DFT results

DFT-r2SCAN gives NbCoSr₃N₄ (Pnna) a formation energy of -0.93 eV per atom.
DFT-r2SCAN gives FeCdO₃ (Pnma) a formation energy of -1.34 eV per atom.
DFT-r2SCAN gives Nb₂HfC₃ (C2/m) (without spin polarization) a formation energy of -0.80 eV per atom.
r2SCAN+rVV10 predicts that RhVS3 (R-3) has a formation energy of -0.86 eV per atom.
DFT-r2SCAN predicts that GaFe (P4/mmm) has a formation energy of -0.10 eV per atom.
DFT-HSE06 gives Fe₂MnF₈ (Cmmm) a formation energy of -2.74 eV per atom.
r2SCAN+U predicts that Cr₂Gd₂O₇ (I4₁/a) has a formation energy of -2.88 eV per atom.
DFT-r2SCAN predicts that Zn₂CoSi (P4/nmm) has a formation energy of -0.07 eV per atom.
DFT-r2SCAN predicts that InPd₆NiTe (P4/mmm) has a formation energy of -0.32 eV per atom.
DFT-r2SCAN predicts that PtSi₂O₆ (C2) has a formation energy of -2.13 eV per atom.
DFT-r2SCAN gives PdMn₃ (P-4m2) a formation energy of -0.27 eV per atom.
r2SCAN+U predicts that Li2CuVO4 (I-42m) has a formation energy of -2.09 eV per atom.
DFT-r2SCAN predicts that Cu5RuO4 (P21/m) has a formation energy of -0.61 eV per atom.
DFT-r2SCAN gives BaCoZnAs2 (I-4m2) a formation energy of -0.65 eV per atom.
r2SCAN+rVV10 gives Bi₂Sb₂TeSe₅ (P2₁/m) a formation energy of -0.31 eV per atom.
DFT-r2SCAN predicts that AuRh₅C₄ (P-3) has a formation energy of 0.09 eV per atom.